hcp rhodium (P63/mmc) by DFT-LDA => D(E) averaged from about 0.2 eV below to about 0.2 eV above EF 1.581 states/eV per atom
LuNiAl2 (Cmcm), on the lattice of LuNiIn2 by r2SCAN meta-GGA (remark: doubtful: the average over energy may be far from the value at the Fermi level itself, and can even change the other way) => D(E) averaged from about 0.2 eV below to about 0.2 eV above EF 0.443 states/eV per atom